According to r²SCAN, Sn$_{3}$La$_{9}$C$_{2}$ in P$\bar{3}$m1, No. 164 has a Sn 5p electron count per atom (filled states) of 3.0, a centroid of the occupied Sn 5p PDOS (E$_{F}$ = 0) of -1.88 eV, a C 2p electron count per atom (filled states) of 2.9 and a centroid of the occupied C 2p PDOS (E$_{F}$ = 0) of -2.33 eV.

At the r²SCAN level, La4O4Te3 in Amm2 shows a Te 5s electron count per atom (filled states) of 1.8, a barycentre of the filled part of the Te 5s band referenced to the valence band edge E$_{v}$ of -10.92 eV, a Te 5p electron count per atom (filled states) of 4.4 and a barycentre of the filled part of the Te 5p band referenced to the valence band edge E$_{v}$ of -2.46 eV.

According to r²SCAN, Pt$_{2}$YLaSi$_{2}$ in P$\bar{3}$m1, No. 164 has a La 5d electron count per atom (filled states) of 2.0, a centroid of the occupied La 5d PDOS (E$_{F}$ = 0) of -2.45 eV, a La 4f electron count per atom (filled states) of 0.2, a centroid of the occupied La 4f PDOS (E$_{F}$ = 0) of -1.81 eV, an Y 4d electron count per atom (filled states) of 1.9 and a centroid of the occupied Y 4d PDOS (E$_{F}$ = 0) of -2.74 eV.

At the r²SCAN level, CaCu6Sb4 in P-6 shows a Cu 3d electron count per atom (filled states) of 9.8, a centroid of the occupied Cu 3d PDOS (E$_{F}$ = 0) of -3.44 eV, a Sb 5s electron count per atom (filled states) of 1.8, a centroid of the occupied Sb 5s PDOS (E$_{F}$ = 0) of -9.76 eV, a Sb 5p electron count per atom (filled states) of 3.9 and a centroid of the occupied Sb 5p PDOS (E$_{F}$ = 0) of -3.71 eV.

According to r²SCAN+U+rVV10, MnBC$_{5}$O$_{5}$Cl$_{2}$ in Fdd2, No. 43 has a Mn 3d electron count per atom (filled states) of 6.0, a barycentre of the filled part of the Mn 3d band referenced to the valence band edge E$_{v}$ of -1.23 eV, a B 2p electron count per atom (filled states) of 1.6, a barycentre of the filled part of the B 2p band referenced to the valence band edge E$_{v}$ of -2.95 eV, a C 2p electron count per atom (filled states) of 2.1 and a barycentre of the filled part of the C 2p band referenced to the valence band edge E$_{v}$ of -5.15 eV.

At the r²SCAN+rVV10 level, SbBO$_{3}$ in Cc, No. 9 shows a Sb 5s electron count per atom (filled states) of 1.6, a barycentre of the filled part of the Sb 5s band referenced to the valence band edge E$_{v}$ of -5.74 eV, a Sb 5p electron count per atom (filled states) of 1.4, a barycentre of the filled part of the Sb 5p band referenced to the valence band edge E$_{v}$ of -4.04 eV, a B 2p electron count per atom (filled states) of 1.1 and a barycentre of the filled part of the B 2p band referenced to the valence band edge E$_{v}$ of -5.29 eV.

At the r²SCAN+U+rVV10 level, InCuRbBr$_{6}$ in P1, No. 1 shows an In 5p electron count per atom (filled states) of 1.5, a Br 4p electron count per atom (filled states) of 5.4 and a barycentre of the filled part of the Br 4p band referenced to the valence band edge E$_{v}$ of -1.62 eV.

According to r²SCAN+rVV10, Nb$_{6}$SI$_{9}$ in P$\bar{1}$, No. 2 has a Nb 4d electron count per atom (filled states) of 4.3, a barycentre of the filled part of the Nb 4d band referenced to the valence band edge E$_{v}$ of -1.99 eV, a S 3p electron count per atom (filled states) of 4.3, a barycentre of the filled part of the S 3p band referenced to the valence band edge E$_{v}$ of -5.61 eV, an I 5p electron count per atom (filled states) of 5.2 and a barycentre of the filled part of the I 5p band referenced to the valence band edge E$_{v}$ of -3.29 eV.

According to r²SCAN, Zn$_{4}$Au$_{3}$Mg in Immm, No. 71 has an Au 5d electron count per atom (filled states) of 9.8, a centroid of the occupied Au 5d PDOS (E$_{F}$ = 0) of -5.34 eV, a Zn 3d electron count per atom (filled states) of 10 and a centroid of the occupied Zn 3d PDOS (E$_{F}$ = 0) of -7.97 eV.

According to r²SCAN, Zr$_{4}$ScAs$_{5}$ in Immm, No. 71 has a Sc 3d electron count per atom (filled states) of 1.9, a centroid of the occupied Sc 3d PDOS (E$_{F}$ = 0) of -3.17 eV, a Zr 4d electron count per atom (filled states) of 3.0, a centroid of the occupied Zr 4d PDOS (E$_{F}$ = 0) of -3.37 eV, an As 4s electron count per atom (filled states) of 1.5 and a centroid of the occupied As 4s PDOS (E$_{F}$ = 0) of -11.89 eV.

At the r²SCAN level, In in Fddd, No. 70 shows an In 5s electron count per atom (filled states) of 1.3, a centroid of the occupied In 5s PDOS (E$_{F}$ = 0) of -4.52 eV, an In 5p electron count per atom (filled states) of 1.7 and a centroid of the occupied In 5p PDOS (E$_{F}$ = 0) of -3.52 eV.

According to r²SCAN, Sr5V3O12(O2) in P63/m has a V 3d electron count per atom (filled states) of 3.0 and an O 2p electron count per atom (filled states) of 4.9.

According to r²SCAN+U, VHfBa$_{2}$O$_{6}$ in I4/mmm, No. 139 has an O 2p electron count per atom (filled states) of 5.1 and a barycentre of the filled part of the O 2p band referenced to the valence band edge E$_{v}$ of -3.07 eV.

According to r²SCAN, Ni5Rh5Pt2 in C2/m has a Ni 3d electron count per atom (filled states) of 8.7, a centroid of the occupied Ni 3d PDOS (E$_{F}$ = 0) of -2.17 eV, a Rh 4d electron count per atom (filled states) of 8.3, a centroid of the occupied Rh 4d PDOS (E$_{F}$ = 0) of -2.97 eV, a Pt 5d electron count per atom (filled states) of 8.9 and a centroid of the occupied Pt 5d PDOS (E$_{F}$ = 0) of -3.79 eV.

At the r²SCAN level, Pb$_{2}$CdMgRb$_{4}$ in C2/m, No. 12 shows a Pb 6p electron count per atom (filled states) of 3.9 and a barycentre of the filled part of the Pb 6p band referenced to the valence band edge E$_{v}$ of -0.87 eV.

According to r²SCAN, GaFeMnCr in I$\bar{4}$m2, No. 119 has a Cr 3d electron count per atom (filled states) of 5.0, a centroid of the occupied Cr 3d PDOS (E$_{F}$ = 0) of -2.47 eV, a Mn 3d electron count per atom (filled states) of 5.7, a centroid of the occupied Mn 3d PDOS (E$_{F}$ = 0) of -2.90 eV, a Fe 3d electron count per atom (filled states) of 6.8 and a centroid of the occupied Fe 3d PDOS (E$_{F}$ = 0) of -2.75 eV.

At the r²SCAN level, SnZnAg$_{4}$ in P4/mmm, No. 123 shows an Ag 4d electron count per atom (filled states) of 9.9, a centroid of the occupied Ag 4d PDOS (E$_{F}$ = 0) of -4.98 eV, a Zn 3d electron count per atom (filled states) of 10, a centroid of the occupied Zn 3d PDOS (E$_{F}$ = 0) of -7.79 eV, a Sn 5s electron count per atom (filled states) of 1.6 and a centroid of the occupied Sn 5s PDOS (E$_{F}$ = 0) of -7.08 eV.

At the r²SCAN level, SnIn$_{3}$ in P4/mmm, No. 123 shows an In 5s electron count per atom (filled states) of 1.4, a centroid of the occupied In 5s PDOS (E$_{F}$ = 0) of -4.43 eV, an In 5p electron count per atom (filled states) of 1.7, a centroid of the occupied In 5p PDOS (E$_{F}$ = 0) of -3.83 eV, a Sn 5s electron count per atom (filled states) of 1.6 and a centroid of the occupied Sn 5s PDOS (E$_{F}$ = 0) of -6.49 eV.

According to r²SCAN+rVV10, triclinic H$_{3}$BO$_{3}$ has a H 1s electron count per atom (filled states) of 0.4, a barycentre of the filled part of the H 1s band referenced to the valence band edge E$_{v}$ of -6.16 eV, a B 2p electron count per atom (filled states) of 1.1, a barycentre of the filled part of the B 2p band referenced to the valence band edge E$_{v}$ of -4.07 eV, an O 2p electron count per atom (filled states) of 5.0 and a barycentre of the filled part of the O 2p band referenced to the valence band edge E$_{v}$ of -2.72 eV.

According to r²SCAN, InPd$_{4}$Ba$_{2}$Sb$_{3}$ in P$\bar{4}$m2, No. 115 has an In 5p electron count per atom (filled states) of 2.1, a Sb 5s electron count per atom (filled states) of 1.7, a centroid of the occupied Sb 5s PDOS (E$_{F}$ = 0) of -9.60 eV, a Sb 5p electron count per atom (filled states) of 3.8 and a centroid of the occupied Sb 5p PDOS (E$_{F}$ = 0) of -3.01 eV.

According to r²SCAN+rVV10, AlAg$_{2}$SbTe$_{4}$ in I$\bar{4}$, No. 82 has an Ag 4d electron count per atom (filled states) of 9.9, a barycentre of the filled part of the Ag 4d band referenced to the valence band edge E$_{v}$ of -4.26 eV, an Al 3p electron count per atom (filled states) of 1.8, a Sb 5s electron count per atom (filled states) of 2.0, a barycentre of the filled part of the Sb 5s band referenced to the valence band edge E$_{v}$ of -9.19 eV and a Sb 5p electron count per atom (filled states) of 2.7.

According to r²SCAN, GaZr$_{2}$ScC in P4/mmm, No. 123 has a Sc 3d electron count per atom (filled states) of 1.8, a centroid of the occupied Sc 3d PDOS (E$_{F}$ = 0) of -2.25 eV, a Zr 4d electron count per atom (filled states) of 2.9, a centroid of the occupied Zr 4d PDOS (E$_{F}$ = 0) of -2.41 eV, a Ga 4s electron count per atom (filled states) of 1.2 and a centroid of the occupied Ga 4s PDOS (E$_{F}$ = 0) of -6.71 eV.

According to r²SCAN+U, CrGdTeO$_{6}$ in P$\bar{3}$1c, No. 163 has a Te 5s electron count per atom (filled states) of 0.7, a barycentre of the filled part of the Te 5s band referenced to the valence band edge E$_{v}$ of -9.88 eV, a Te 5p electron count per atom (filled states) of 1.2, a barycentre of the filled part of the Te 5p band referenced to the valence band edge E$_{v}$ of -6.09 eV, an O 2p electron count per atom (filled states) of 5.0 and a barycentre of the filled part of the O 2p band referenced to the valence band edge E$_{v}$ of -3.18 eV.

At the r²SCAN+rVV10 level, Bi$_{2}$PtFr$_{2}$ in Cmcm, No. 63 shows a Pt 5d electron count per atom (filled states) of 9.2, a barycentre of the filled part of the Pt 5d band referenced to the valence band edge E$_{v}$ of -1.96 eV, a Bi 6s electron count per atom (filled states) of 1.8, a barycentre of the filled part of the Bi 6s band referenced to the valence band edge E$_{v}$ of -10.35 eV, a Bi 6p electron count per atom (filled states) of 3.7 and a barycentre of the filled part of the Bi 6p band referenced to the valence band edge E$_{v}$ of -1.75 eV.